First-principles data

Task: estimate the PBEsol on HSE06 geometries result for an In substitutional on Hf complexed with an In substitutional on Hf (In_{Hf}–In_{Hf}) in monoclinic hafnium dioxide (space group No. 14) (charge -1, spin 1/2, about C1 symmetry, nucleus: O with 3 Hf at 2.04 to 2.15 Å, 2.74 Å from the atom with the most spin) (remark: this charge is never the stable one).
Answer: a_iso(¹⁷O) -6.28 MHz, A_dip(¹⁷O) (A∥ = A_iso + 2A_dip) -12.6 MHz, CQ(¹⁷O) -1.31 MHz and atomic spin population (Voronoi partitioning) 0.080 electrons

Task: estimate the DD-PBE0 on HSE06 geometries result for a Ga substitutional on Al complexed with a C substitutional on Al (Ga_{Al}–C_{Al}) in α-aluminium oxide (charge 0, spin 1/2, about C1 symmetry, nucleus: O with 4 Al at 1.84 to 1.97 Å, 2.56 Å from the atom with the most spin) (remark: this charge is never the stable one).
Answer: a_iso(¹⁷O) -7.93 MHz, A_dip(¹⁷O) (A∥ = A_iso + 2A_dip) -2.98 MHz, CQ(¹⁷O) 2.54 MHz and atomic spin population (Voronoi partitioning) 0.019 electrons